DFT results

At the BEEF-vdW level, Zr2SbP(11-20) surface (P63/mmc, hexagonal) (5.7 Å film) (remark: doubtful) shows an average DOS within approximately ±0.2 eV of the Fermi level of 0.271 states/eV per atom.
At the optB88-vdW level, Ag8Cu(1 0 0) surface (P-1, triclinic) (9.4 Å film) shows an average DOS within approximately ±0.2 eV of the Fermi level of 0.264 states/eV per atom.